According to r²SCAN on HSE06 geometries, a substitutional Rh impurity at the Ga site in ZnGaInO4 in P2/m (Ga and Zn ordered in rows, charge 0, spin 1, about Cs symmetry, nucleus: O with 1 Rh at 2.01 Å and 3 In at 2.21 to 2.24 Å, 2.01 Å from the atom with the most spin) (remark: in a test radical the isotropic part was over 25% off the all-electron value) has an isotropic ¹⁷O hyperfine coupling a of -2.05 MHz and an axial ¹⁷O hyperfine coupling b (A∥ = a + 2b) of 1.98 MHz.
At the HSE06 ΔSCF on r²SCAN+rVV10 geometries level, an F atom (bonded to Hf of the surface; F-surface Hf 1.90 Å) of reacted NF3 (split into NO (with O from the slab, with no bond to the surface) and 3 × F (on Hf)) on fluorinated (001) surface of monoclinic HfO2 with a bridging F coverage of 7.6 nm⁻² (adsorbed at a surface density of 0.95 × 10¹⁴ per cm²) (remark: its lab check passed, but had no case like this; one of several forms of this termination; the surface is metastable, as it has a lower form; other products may be lower) shows a core-level F 1s binding energy (from the vacuum level of the adsorbate-free surface, calibrated to one measured line) of 689.70 eV.
According to ωB97M-V/SMD//B3LYP-D4, the rupture of the Si–N linkage of Si(NH2)2(OH)–NHSiH3 (a molecular model of silicon nitride) on reaction with the F⁻ ion in water (2 additional explicit H₂O, etchant at 1 mol L⁻¹, associative reaction path) (remark: this method missed its lab check) has an electronic energy of the reactant complex relative to the separated reactants of -54.5 kJ/mol, an electronic energy of the first transition state relative to the separated reactants (Si-F forms) of -22.8 kJ/mol, an electronic energy of the first intermediate relative to the separated reactants (adduct) of -50.4 kJ/mol, an electronic energy of the second transition state relative to the separated reactants (H transfer) of -3.1 kJ/mol, an electronic energy of the second intermediate relative to the separated reactants (adduct) of -12.1 kJ/mol and an electronic energy of the third transition state relative to the separated reactants (Si-N breaks and H transfer) of -5.5 kJ/mol.
At the r²SCAN molecular dynamics level, one impact of a neutral 50 eV Ar atom on (100)-oriented Si slab with a 2×1 reconstruction and every dimer atom singly terminated by F (incidence angle 75° to the normal, impact parameters 1.24 Å (F, 1.5 Å above the top) and 0.74 Å (F, 1.5 Å above the top), 0 K, depth zero at the highest host atom, positive inward, negative outward) (remark: one trajectory, not a mean) shows a gain in potential energy (at 26 fs) of 0.34 eV, a gain in potential energy (at 30.2 fs) of 2.00 eV, a gain in potential energy (at 35.5 fs) of 5.99 eV, a gain in potential energy (at 43.7 fs) of 2.92 eV, a gain in potential energy (at 61.8 fs) of 4.75 eV and a gain in potential energy (at 80.1 fs) of 4.11 eV.
According to r²SCAN on r²SCAN+rVV10 geometries, an O atom (in C4H10InO3; bonded to O and In; accepting an H bond from O) of the adsorbed product of the step O-InEt2* + O3 → O-InEt(OOOEt)* (earlier: InEt3 binds at O-H and loses Et as C2H6) on OH-terminated α-cristobalite SiO2(101) bearing 4.9 single Si–OH groups per square nanometer (adsorbed at a surface density of 0.61 × 10¹⁴ per cm²) (remark: the product may have lower forms) has a Bader charge of O (ground state) of -0.62 e, a Bader charge of O (with the core hole, counting its charge) of -0.34 e and an adsorbate's gain of Bader electrons with the core hole (which overstates the charge transfer) of 0.14.
According to RPBE//r²SCAN+rVV10, the reaction O(surface) + H2S(g) → S(surface) + H2O(g) on initially clean amorphous Al2O3 with 5.4 O atoms per nm² replaced by S (A = 1.11 nm² per surface cell) (remark: not checked against measurements; a rebuilt layer, which a real surface needn't reach; one patch of a glass that a learned potential made) has a mean reaction energy (from zero up to this coverage) of 0.50 eV and a mean reaction energy (from 2.7 per nm² up to this coverage) of 0.88 eV.
At the ωB97M-V/SMD//B3LYP-D4 level, hydrolytic Si–N scission by the acid H3O⁺(aq) in a Si(NHSiH3)2F-NHSiH3 cluster representing silicon nitride (3 additional explicit H₂O, etchant at 1 mol L⁻¹, associative reaction path) (remark: this method missed its lab check; in ωB97M-V/SMD it lies below a neighboring minimum, so is no barrier from that side) shows a Gibbs energy of the second transition state relative to the separated reactants (H transfer, 25 °C) of 31.7 kJ/mol and a Gibbs energy of the third transition state relative to the separated reactants (H transfer, 25 °C) of 29.2 kJ/mol.
According to r²SCAN on HSE06 geometries, a substitutional Sc impurity at the Hf site in hafnon (HfSiO4) (charge +1, spin 1, about C1 symmetry, nucleus: O with 1 Si at 1.67 Å, 1 Hf at 2.15 Å and 1 Sc at 2.77 Å, 2.87 Å from the atom with the most spin) (remark: a lower, rearranged state exists; in a test radical the isotropic part was over 25% off the all-electron value) has an isotropic ¹⁷O hyperfine coupling a of -38.2 MHz and an axial ¹⁷O hyperfine coupling b (A∥ = a + 2b) of -42.5 MHz.